Simulation summary

BiSbSeSTe, 2D slab / GGA-PBEsol / electron affinity χ: 4.8 eV
YPO₄, film with its surfaces parallel to the (100) planes, ~10 Å thick, outermost O replaced by Se / GGA-PBEsol / electron affinity χ: 2.7 eV
orthorhombic ZnAs(010), film thickness 11.0 Å / GGA-PBE / electron affinity χ: 4.0 eV
wurtzite MgTe(112̄0) [P6₃mc], film thickness 6.8 Å / GGA-PBEsol / electron affinity χ: 3.1 eV
MgSiAs2, (11-20) film, about 10 Å thick (on the ordered crystal's own axes) / LDA / electron affinity χ: 4.5 eV
wurtzite AlAs [P63mc], (10-10) surface, 10.4 Å film / GGA-PBEsol / electron affinity χ: 3.9 eV [expt.: AlAs (F-43m): electron affinity = 3.5 eV (approximate value)]
ordered SnS₁.₅Se₀.₅ [Cm], 2D slab, 1 monolayer / LDA (remark: doubtful) / electron affinity χ: 5.3 eV
AlNbO₄(010) [Pbcn], film thickness 5.6 Å / r²SCAN / electron affinity χ: 3.4 eV
beta-PbF₂(111), film thickness 13.8 Å / HSE06@PBE / electron affinity χ: 2.2 eV
ordered HfS₀.₅Se₁.₅ [Pm], 2D slab, number of layers: 3 / LDA (remark: doubtful) / electron affinity χ: 5.4 eV
LaYO₃(112̄0) [P3̄m1], film thickness 7.6 Å / GGA-PBEsol / electron affinity χ: 1.4 eV
InSb, film with its surfaces parallel to the (110) planes, ~9 Å thick, outermost Sb replaced by As / HSE06@PBE / electron affinity χ: 4.0 eV